DFT results

Q³ α-cristobalite SiO2(101) surface (4.9 SiOH nm⁻²), band of the C-C stretch of CH3 bonded to C (mixed with the rock of CH3 bonded to C; the higher in wavenumber of 2 such; 3 modes per cell) at the reacting site after the step O-H* + Hf(OiPr)4 → O-Hf(OiPr)3* + iPrOH, cell area 1.6 nm²
functional: r²SCAN+rVV10
remark: not checked against measurements; the product may have lower forms
infrared intensity per cell for polarization perpendicular to the surface: 8.7 km/mol

hydroxyl-covered monoclinic HfO2(001) with 7.6 bridged OH groups per nm², band of the O-H stretch of OH bonded to two Hf (one mode per cell) at the reacting site before the step O-H* + O-MoO2Cl* → (O)2MoO2* + HCl (earlier: MoO2Cl2 binds at O-H and loses Cl as HCl), cell area 1.1 nm²
functional: r²SCAN+rVV10
remark: not checked against measurements
infrared intensity per cell for polarization perpendicular to the surface: 30 km/mol

otherwise H-covered Ge(110), band of the Ge-H stretch of GeH bonded to three Ge (2 modes per cell) at the reacting site after the step B2H6(g) → BH3* + BH3(g) (at two bonded surface atoms (bare Ge and bare Ge)), 1.4 nm² cell
functional: GGA-PBEsol
remark: not checked against measurements; the product may have lower forms
infrared intensity per cell for polarization perpendicular to the surface: 19 km/mol

Si(100)-(2×1):H,NH2 (one of each per dimer, NH2 at the same end of every dimer in a row), band of the antisymmetric C-H stretch of CH3 bonded to N (the higher in wavenumber of 2 such; 3 modes per cell) at the reacting site after the step N-H* + Hf(NEtMe)4 → N-Hf(NEtMe)3* + HNEtMe, cell area 1.2 nm²
functional: r²SCAN+rVV10
remark: not checked against measurements; the product may have lower forms
infrared intensity per cell for polarization perpendicular to the surface: 16 km/mol

amorphous InGaZnO4 with 6.9 OH/nm², band of the Ga-O stretch of OH bonded to Ga and W (mixed with the antisymmetric W-F stretch of F bonded to W; Ga-F stretch of F bonded to Ga and W; one mode per cell) at the reacting site before the step O-H* + O-WF5* → (O)2WF4* + HF (earlier: WF6 binds at O-H and loses F as HF), cell area 1.2 nm²
functional: GGA-PBEsol
remark: not checked against measurements; one small patch, and a learned potential made the glass
infrared intensity per cell for polarization perpendicular to the surface: 3.3 km/mol

Mo(110) covered by half a monolayer of O in 3-fold hollow sites with (2×1) periodicity, band of the rock of NH2 bonded to two Mo (mixed with the twist of NH2 bonded to two Mo; the higher in wavenumber of 2 such; one mode per cell) at the reacting site after the step NH3 → NH2* + H* (NH3 dissociates at a bond to H), cell area 1.1 nm²
functional: GGA-PBEsol
remark: not checked against measurements; the product may have lower forms
infrared intensity per cell for polarization perpendicular to the surface: 0.0 km/mol

(0001) face of beta-Si3N4 carrying 6.0 NH2 sites and 6.0 NH sites per nm², band of the wag of CH2 bonded to C and Si (mixed with the bend of NH bonded to two Si; one mode per cell) at the reacting site after the step N-H* + Si(nPr)(OMe)3 → N-Si(nPr)(OMe)2* + MeOH, cell area 1.5 nm²
functional: GGA-PBEsol
remark: not checked against measurements; the product may have lower forms
infrared intensity per cell for polarization perpendicular to the surface: 5.7 km/mol

bare Ir(111) surface, band of the scissor of SiH2 bonded to three Ir (one mode per cell) at the reacting site before the step SiH3* → SiH2* + H* (earlier: SiH4 dissociates at its bond to H), cell area 1.0 nm²
functional: r²SCAN+rVV10
remark: not checked against measurements; one H had left the Si atom beforehand, which the equation doesn't show
infrared intensity per cell for polarization perpendicular to the surface: 49 km/mol

GaN(10-10), with one NH2 on each top Ga and one H on each top N, band of the antisymmetric C-H stretch of CH3 bonded to Si (6 modes per cell) at the reacting site after the step N-H* + SiMe3(NMe2) → N-SiMe3* + HNMe2, 1.0 nm² cell
functional: rev-vdW-DF2
remark: not checked against measurements; the product may have lower forms
infrared intensity per cell for polarization perpendicular to the surface: 19 km/mol

bare Ru(0001) surface, band of the symmetric stretch of H bonded to B and Ru (the lower in wavenumber of 2 such; one mode per cell) at the reacting site after the step BH3 → BH2* + H*, cell area 1.0 nm²
functional: rev-vdW-DF2
remark: not checked against measurements; the product may have lower forms
infrared intensity per cell for polarization perpendicular to the surface: 0.0 km/mol

hydroxylated α-Al2O3(0001), with 15.3 bridging OH per nm², band of the Ti-O stretch of O bonded to two Al and Ti (mixed with the Al-O stretch of O bonded to two Al and Ti; one mode per cell) at the reacting site after the step O-SiMe3* + TiCl4 → O-TiCl3* + SiMe3Cl (earlier: SiMe3(NMe2) binds at O-H and loses NMe2 as HNMe2), 1.4 nm² cell
functional: GGA-PBEsol
remark: not checked against measurements; the product may have lower forms
infrared intensity per cell for polarization perpendicular to the surface: 92 km/mol

OH/4H-SiC(0001) (1 ML, Si on-top sites), band of the bend of OH bonded to Si (7 modes per cell) at the reacting site before the step O-H* + Hf(NMe2)4 → O-Hf(NMe2)3* + HNMe2, cell area 1.0 nm²
functional: GGA-PBEsol
remark: not checked against measurements; an idealized termination; rough, from few k-points
total in-plane IR intensity per cell (both components added): 1200 km/mol